Simulation summary

compound	theory	remark	result
amorphous antimony-tellurium (26 at.% Sb and 74 at.% Te)	r²SCAN+rVV10	a learned potential made the glass	material density 5.905 g cm⁻³; modulus of elasticity 21.7 GPa; average atomic coordination 2.61; mean bond length ⟨d⟩ 2.913 Å; formation energy per atom (E_form) 0.0377 eV per atom
amorphous germanium-tellurium (29 at.% Ge and 71 at.% Te)	r²SCAN+rVV10	a learned potential made the glass	material density 5.396 g cm⁻³; modulus of elasticity 20.7 GPa; average atomic coordination 2.63; mean bond length ⟨d⟩ 2.674 Å; formation energy per atom (E_form) 0.0646 eV per atom
amorphous Zr19.8Si13.3La2.9O50.5N13.4	r²SCAN+rVV10	a learned potential made the glass	material density 4.671 g cm⁻³; modulus of elasticity 122 GPa; mean coordination of the cations 5.52; mean bond length ⟨d⟩ 2.069 Å; formation energy per atom (E_form) -2.97 eV per atom
amorphous Hf-Al-Ti-Si-O (cation ratio Hf:Al:Ti:Si = 36:24:23:17)	r²SCAN with HSE06's shift	a learned potential made the glass	computed Tauc band gap 4.31 eV; refractive index at 633 nm 1.980
amorphous gallium-selenium (16 at.% Ga and 84 at.% Se)	r²SCAN+rVV10	a learned potential made the glass	material density 4.441 g cm⁻³; modulus of elasticity 16.6 GPa; average atomic coordination 2.45; mean bond length ⟨d⟩ 2.397 Å; formation energy per atom (E_form) -0.174 eV per atom
amorphous Zn65Sn15In13Ga7 oxide	r2SCAN	a learned potential made the glass	low-frequency dielectric constant 13.7
amorphous Al-Si-La-O (cation ratio Al:Si:La = 43:40:17)	r2SCAN	a learned potential made the glass	formation energy per atom (ΔEf) -3.151 eV per atom
amorphous In-Ga-Zn-Sn-O (cation ratio In:Ga:Zn:Sn = 54:17:17:12)	r²SCAN+rVV10	a learned potential made the glass	material density 6.471 g cm⁻³; modulus of elasticity 117 GPa; mean coordination of the cations 5.28; mean bond length ⟨d⟩ 2.088 Å; formation energy per atom (E_form) -1.80 eV per atom
amorphous Al-La-Nb-O (cation ratio Al:La:Nb = 50:28:22)	r²SCAN+rVV10	a learned potential made the glass	material density 4.621 g cm⁻³; modulus of elasticity 96.0 GPa; mean coordination of the cations 5.50; mean bond length ⟨d⟩ 2.103 Å; formation energy per atom (E_form) -3.30 eV per atom
amorphous Zr-Ta-Nb-O (cation ratio Zr:Ta:Nb = 53:32:15)	r2SCAN	a learned potential made the glass	low-frequency dielectric constant 22.6
amorphous Ge21Sb10Te36Se33	r²SCAN+rVV10	a learned potential made the glass	material density 5.063 g cm⁻³; modulus of elasticity 19.8 GPa; average atomic coordination 2.56; mean bond length ⟨d⟩ 2.589 Å; formation energy per atom (E_form) -0.0696 eV per atom
amorphous Si36O48N16	r²SCAN with HSE06's shift	a learned potential made the glass	computed Tauc band gap 5.71 eV; refractive index at 633 nm 1.589